Computed values

Task: estimate the rev-vdW-DF2 on r²SCAN+rVV10 geometries result for the reaction Si-O + HF → Si-F + H-O of one molecule with one Si-O bond in amorphous Y2Si2O7 (at one 1.64 Å bond picked as typical, with the attacked Si bonded to 4 O, and the leaving O to 2 Si at an angle of 134° to the bond) (remark: not checked against measurements; a learned potential made the glass; other bonds change too; the search is unsure in glasses with a metal).
Answer: energy of the molecule beside the bond before it reacts (relative to the free gas and the empty glass) 0.98 eV

Q: What does r²SCAN on r²SCAN+rVV10 geometries give for the reaction Se-Se + HCl → Se-Cl + H-Se of one molecule with one Se-Se bond in a-As2Se3 (representative 2.33 Å Se–Se bond, attacked Se with 1 Se + 1 As neighbours, leaving Se with 1 Se + 1 As at 108° to the bond) (remark: not checked against measurements; a learned potential made the glass)?
A: The energy of the molecule beside the bond before it reacts (relative to the free gas and the empty glass) is -0.02 eV.

Task: estimate the r²SCAN+rVV10 result for the reaction Zn-O + NH3 → Zn-NH2 + H-O of one molecule with one Zn-O bond in a-InGaZnO4 (typical Zn–O bond of 1.97 Å, with 5 O around the attacked Zn and 1 Ga, 1 Zn and 1 In on the leaving O, at angles of 99° and 126° to the bond) (remark: not checked against measurements; a learned potential made the glass; other bonds change too; the search is unsure in glasses with a metal).
Answer: energy of the molecule beside the bond before it reacts (relative to the free gas and the empty glass) 0.77 eV

Q: What does PBE0-D3(BJ) on r²SCAN+rVV10 geometries give for the reaction Si-O + HCl → Si-Cl + H-O of one molecule with one Si-O bond in amorphous SiO_x network with stoichiometry x = 1.5 (represented by Si44O66) (for one representative 1.63 Å Si–O bond, attacked Si coordinated by 4 O, leaving O by 2 Si, Si–O–Si angle 156°) (remark: not checked against measurements; the glass is a bond-switching model)?
A: The energy of the molecule beside the bond before it reacts (relative to the free gas and the empty glass) is -0.12 eV.

Q: What does r²SCAN on r²SCAN+rVV10 geometries give for the reaction Ta-O + HBr → Ta-Br + H-O of one molecule with one Ta-O bond in a-Ta2O5 (for one representative 1.93 Å Ta–O bond, attacked Ta coordinated by 5 O, leaving O by 2 Ta, Ta–O–Ta angle 135°) (remark: not checked against measurements; a learned potential made the glass; other bonds change too; the search is unsure in glasses with a metal; includes a lasting rearrangement of the glass)?
A: The energy of the molecule beside the bond before it reacts (relative to the free gas and the empty glass) is 3.10 eV.

Task: estimate the r²SCAN+rVV10 result for the reaction Si-O + H2S → Si-SH + H-O of one molecule with one Si-O bond in a-Si2N2O (at a typical Si–O–Si linkage of 163°, breaking bond 1.61 Å, target Si bonded to 1 O and 3 N, leaving O to 2 Si) (remark: not checked against measurements; a learned potential made the glass; other bonds change too).
Answer: energy of the molecule beside the bond before it reacts (relative to the free gas and the empty glass) 0.82 eV

Task: estimate the r²SCAN+rVV10 result for the reaction Ge-Ge + H2O → Ge-OH + H-Ge of one molecule with one Ge-Ge bond in a-GeSe (single site chosen for a low-energy TS: bond length 2.65 Å, Ge under attack bound to 2 Se and 2 Ge, departing Ge bound to 2 Se and 2 Ge with angles of 99°, 108° and 140° to that bond) (remark: not checked against measurements; a learned potential made the glass).
Answer: energy of the molecule beside the bond before it reacts (relative to the free gas and the empty glass) 0.04 eV

Task: estimate the r²SCAN+rVV10 result for the reaction B-O + HCl → B-Cl + H-O of one molecule with one B-O bond in BSG oxide with a 4:15 B-to-Si atomic ratio (simulation cell Si30B8O72) (at one 1.36 Å bond between the attacked B (bonded to 3 O) and the leaving O (bonded to 1 B and 1 Si, bond angle 138°), selected for its low transition state) (remark: not checked against measurements; the glass is a bond-switching model).
Answer: energy of the molecule beside the bond before it reacts (relative to the free gas and the empty glass) -0.43 eV